DFT results

At the ωB97M-V//PBE0-D3(BJ) level, gaseous Zn(OH) shows a multiplicity (2S + 1) of the ground state of 2.

At the ωB97M-V//ωB97X-D3(BJ) level, gaseous AsMe⁺ (cation of: methylarsenic) shows a multiplicity of the most stable spin state of 2.

According to ωB97M-V//ωB97X-D3(BJ), gaseous NiF(dmap)⁺ (cation of: (1-dimethylamino-2-propoxo)fluoronickel) has a multiplicity of the most stable spin state of 2.

At the ωB97M-V//ωB97X-D3(BJ) level, gaseous V(NMe2)3⁺ (cation of: tris(dimethylamido)vanadium) shows a multiplicity of the most stable spin state of 2.

At the ωB97M-V//ωB97X-D3(BJ) level, gaseous W(O)Me⁺ (cation of: methyloxotungsten) shows a multiplicity of the most stable spin state of 3.

At the ωB97M-V//PBE0-D3(BJ) level, gaseous YF shows a multiplicity (2S + 1) of the ground state of 1.

According to ωB97M-V//ωB97X-D3(BJ), gaseous SnMe2(iPr)⁺ (cation of: isopropyldimethyltin) has a multiplicity of the most stable spin state of 1.

At the ωB97M-V//ωB97X-D3(BJ) level, gaseous ClO2⁺ (cation of: chlorine dioxide) shows a multiplicity of the most stable spin state of 1.

According to ωB97M-V//ωB97X-D3(BJ), gaseous RuCpEt⁻ (anion of: (cyclopentadienyl)(ethyl)ruthenium) has a multiplicity of the most stable spin state of 2.

According to ωB97M-V//ωB97X-D3(BJ), gaseous InMe(NMe2)⁻ (anion of: (dimethylamido)(methyl)indium) has a multiplicity of the most stable spin state of 1.

According to ωB97M-V//ωB97X-D3(BJ), gaseous Co(PF3)3⁻ (anion of: tris(trifluorophosphine)cobalt) has a multiplicity of the most stable spin state of 1.

At the ωB97M-V//ωB97X-D3(BJ) level, gaseous Fe(CO)⁺ (cation of: carbonyliron) shows a multiplicity of the most stable spin state of 4.